First-principles data

formula, case, theory, remark, result
V_As near the interface of coherently strained Al₀.₂₅Ga₀.₇₅As on GaAs(001), "5.0 Å from interface 1 on the Al₀.₂₅Ga₀.₇₅As side, at a site with 1 Al and 3 Ga nearest neighbours", HISS, one site in one model; a metastable level in HSE06; the defect moves or rebonds away from this site; includes a wider rearrangement of the stack; not converged with the cell's size; the same calculation in HSE06 missed its lab check, (-2/-3) charge transition level above the VBM of GaAs 0.93 eV
Ga substituting for As near the interface of HfO₂ on GaAs(110), "interface 1, upper (110) surface of GaAs adjoining HfO₂: site 1.1 Å within GaAs, bonded to 3 Ga + 1 Hf", HSE06 hybrid DFT, one site in one model; not converged with the cell's size; this method missed its lab check, (0/-1) charge transition level above the VBM of GaAs 0.99 eV; conduction band minimum of GaAs minus the (0/-1) charge transition level 0.26 eV; thermodynamic transition level ε(0/-1) relative to the valence band maximum of amorphous HfO₂ 4.47 eV; trap level (0/-1) below EC of a-HfO₂ 1.09 eV; (-1/-2) charge transition level above the VBM of GaAs 1.04 eV; conduction band minimum of GaAs minus the (-1/-2) charge transition level 0.21 eV
H-decorated As vacancy near the Al₂O₃ interface on the Ga-terminated GaAs(001) surface, "1.7 Å into the GaAs from interface 1, its upper cation-terminated (001) face against Al₂O₃", HSE06 hybrid DFT, one site in one model; one charge is only metastable; the glass itself may hold the carrier; the passivant doesn't stay bonded at the defect; includes a wider rearrangement of the stack; its depth differs with its charge; this method missed its lab check, (0/-1) charge transition level above the VBM of GaAs 2.17 eV